Calculated properties

Crystal  Case  Functional  Remark  Result
parallel bilayer of MgI2 midway between AbC AbC and AbC BcA stacking  sites lettered from the bottom, anions in capitals  HSE06-D3(BJ) on r²SCAN+rVV10 geometries  not checked against measurements; sensitive to the layer spacing, which this method didn't relax  stacking energy relative to AbC AbC 22.51 meV per unit cell
parallel bilayer of CdI2-type ZnBr2 on SnS2 with its upper layer shifted 7/12 of the cell's long diagonal from AbC CaB stacking  sites lettered from the bottom, anions in capitals, strained to a common lattice, AbC AbC is at 1/3  r²SCAN+rVV10  not checked against measurements  stacking energy relative to AbC AbC 9.34 meV per unit cell; interlayer gap Δz between the interfacial atomic planes 3.281 Å; Δφ (electrostatic potential in vacuum, above minus below) 75.5 mV
bilayer of BiTeCl (Te-Bi-Cl from the bottom) in AbC BcA stacking  sites lettered from the bottom, anions in capitals  HSE06-D3(BJ) on r²SCAN+rVV10 geometries  not checked against measurements; sensitive to the layer spacing, which this method didn't relax  stacking energy relative to AbC AbC 9.94 meV per unit cell
bilayer of ZrSSe (S-Zr-Se from the bottom) in AbC CaB stacking  sites lettered from the bottom, anions in capitals  optB86b-vdW  not checked against measurements; sensitive to the choice of valence shells  stacking energy relative to AbC AbC 82.37 meV per unit cell; interlayer gap Δz between the interfacial atomic planes 3.525 Å
PtSSe (Se-Pt-S from the bottom) on PtS₂ bilayer with the top layer displaced halfway from the AbC AbC toward the AbC BcA stacking  sites lettered from the bottom, anions in capitals, strained to a common lattice  HSE06-D3(BJ) on r²SCAN+rVV10 geometries  not checked against measurements; sensitive to the layer spacing, which this method didn't relax  stacking energy relative to AbC AbC 58.69 meV per unit cell
HfSSe (S-Hf-Se from the bottom) on HfS₂ bilayer with the top layer displaced halfway from the AbC AbC toward the AbC BcA stacking  sites lettered from the bottom, anions in capitals, strained to a common lattice  DFT (LDA)  not checked against measurements  stacking energy relative to AbC AbC 30.43 meV per unit cell; interlayer gap Δz between the interfacial atomic planes 2.979 Å; Δφ (electrostatic potential in vacuum, above minus below) -28.5 mV
monolayer PtSSe on monolayer PtSe₂, S-Pt-Se from the bottom, in AbC BcA stacking  sites lettered from the bottom, anions in capitals, strained to a common lattice  r²SCAN+rVV10  not checked against measurements  stacking energy relative to AbC AbC 31.06 meV per unit cell; interlayer gap Δz between the interfacial atomic planes 3.070 Å; Δφ (electrostatic potential in vacuum, above minus below) 556.2 mV; wavenumber of the rigid-layer shear mode 12.9 1/cm; layer-breathing phonon frequency with the layers treated as rigid 27.4 1/cm; interlayer electron transfer (bottom to top) 5.22 ×10¹² cm⁻²
a bilayer of BiTeBr (Br-Bi-Te from the bottom) on BiTeBr (Te-Bi-Br from the bottom) midway between AbC AbC and AbC BcA stacking  sites lettered from the bottom, anions in capitals  optB86b-vdW  not checked against measurements; sensitive to the choice of valence shells  stacking energy relative to AbC AbC 20.55 meV per unit cell; interlayer gap Δz between the interfacial atomic planes 3.107 Å
SnSSe (S-Sn-Se from the bottom) on PtSe₂ bilayer with the top layer displaced halfway from the AbC AbC toward the AbC BcA stacking  sites lettered from the bottom, anions in capitals, strained to a common lattice  HSE06-D3(BJ) on r²SCAN+rVV10 geometries  not checked against measurements; sensitive to the layer spacing, which this method didn't relax  stacking energy relative to AbC AbC 41.81 meV per unit cell
a bilayer of ZrSSe (Se-Zr-S from the bottom) on SnSe2 in AbC BcA stacking  sites lettered from the bottom, anions in capitals, strained to a common lattice  HSE06-D3(BJ) on r²SCAN+rVV10 geometries  not checked against measurements; sensitive to the layer spacing, which this method didn't relax  stacking energy relative to AbC AbC 25.65 meV per unit cell